First-principles data

* ZrTiFe2 (Fm-3m): r2SCAN real part of the dielectric function at 633 nm 3.3, imaginary part of the dielectric function at 633 nm 19